{"formula": "hydroxylated α-cristobalite SiO₂(101) (single silanols, 4.9 OH/nm²)", "case": "band of the antisymmetric Si-Cl stretch of Cl bonded to Si (mixed with the skeletal bend at Si bonded to C, two Cl and O; one mode per cell) at the reacting site after the step O-H* + Si(nPr)Cl3 → O-Si(nPr)Cl2* + HCl, lateral cell size 1.6 nm²", "xc": "PBEsol", "remark": "such values missed their lab check in r2SCAN+rVV10; the product may have lower forms", "harmonic vibrational wavenumber ν̃ [1/cm]": 561}
{"formula": "H-terminated Si(001)-(2×1)", "case": "gain peak (mostly the Ge-H stretch of GeH bonded to three Si) in the infrared difference spectrum (after less before, reacting groups only, field normal to the surface, 20 cm-1 line width) of the step H* + H* → H2(g) (with one atom from each of two neighbouring top atoms that aren't dimerised (SiH-H and GeH-H); each site atom also has an outer H), lateral cell size 2.4 nm²", "xc": "r2SCAN+rVV10", "remark": "the product may have lower forms", "harmonic vibrational wavenumber ν̃ [1/cm]": 2069}
{"formula": "(0001) surface of β-Si₃N₄ bearing 6.0 NH₂ and 6.0 NH per square nanometer", "case": "band of the scissor of SiH2 bonded to I and N (one mode per cell) at the reacting site after the step N-H* + SiH2I2 → N-SiH2I* + HI, lateral cell size 1.5 nm²", "xc": "r2SCAN+rVV10", "remark": "such values missed their lab check in r2SCAN+rVV10; the product may have lower forms", "harmonic vibrational wavenumber ν̃ [1/cm]": 937, "harmonic wavenumber with deuterium substituted for hydrogen [1/cm]": 671}
{"formula": "otherwise H-saturated Ge(110) surface", "case": "band of the rock of SiH3 bonded to Si (2 modes per cell) at the reacting site after the step Si2H6(g) → Si2H5* + H* (at two bonded surface atoms (bare Ge and bare Ge)), lateral cell size 1.4 nm²", "xc": "rev-vdW-DF2", "remark": "the product may have lower forms", "intensity-weighted band centre (harmonic) [1/cm]": 474}